Simulation summary

B2NdRu2 (space group Fddd, no. 70)
functional: DFT-r2SCAN
44 component of the elastic stiffness tensor in Voigt notation: 44.2 GPa
55 component of the elastic stiffness tensor in Voigt notation: 54.8 GPa
66 component of the elastic stiffness tensor in Voigt notation: 87.5 GPa